Simulation summary

formula & symmetry & case & theory & calculated VBM–CBM gap [eV] \\
\hline
LaAgInGa intermetallic & F$\bar{4}$3m & - & HSE12+SOC & 0.00 \\
Ni$_{3}$Ge (nickel germanide) & I4/mmm & (100) face, 5.4 Å film & HISS & 0.00 \\
LaIr$_{2}$SnSb (lanthanum iridium tin antimonide) & P4/nmm & - & HSE06 hybrid DFT & 0.00 \\
TiNiGe$_{2}$ (titanium nickel germanide) & P4/nmm & (100) face, 7.4 Å film & HSE03 & 0.00 \\
NiSiP$_{2}$ & P3m1 & (11$\bar{2}$0) face, 5.2 Å film & r2SCAN meta-GGA & 0.00 \\
Pt$_{2}$Pd$_{7}$ intermetallic & P$\bar{3}$1m & - & HSE06 hybrid DFT & 0.00 \\
NpCu$_{2}$Ge$_{2}$ (neptunium copper germanide) & I4/mmm & - & HSE06 hybrid DFT & 0.00 \\
LaIrSn intermetallic & P$\bar{6}$2m & (10$\bar{1}$0) face, 12.9 Å film & r2SCAN meta-GGA & 0.00 \\
ZrNb$_{2}$MoN$_{4}$ (zirconium niobium molybdenum nitride) & P3m1 & (11$\bar{2}$0) face, 6.0 Å film & HSE06 hybrid DFT & 0.00 \\
Li$_{4}$SrBi$_{2}$ intermetallic & C2/m & - & EV93 & 0.51 \\
GaBNP & C2/m & - & DFT-LDA & 1.30 \\
Sc$_{2}$Ca$_{2}$Sb$_{2}$P & I4/mmm & (100) face, 9.7 Å film & HSE06 hybrid DFT & 0.00 \\
Cd2Zn2S3Te & R3m & (11-20) surface, 6.1 Å film & DFT (PBEsol) & 1.84 \\
CdZn$_{3}$Si$_{4}$As$_{8}$ & C2 & - & DFT (PBEsol) & 0.88 \\
TiPd$_{2}$Sn intermetallic & - & (110) film, about 9 Å thick, with Ni for the outermost Pd & r2SCAN meta-GGA & 0.00 \\
Fe$_{2}$Se$_{3}$ (iron selenide) & R$\bar{3}$c & - & PBEsol+SOC & 0.00 \\